Pt₃S₄ in R-3m, No. 166, pressurized to 1 GPa by MGGAC → density of states N(E) averaged over approximately E_F ± 0.2 eV 0.278 states/eV per atom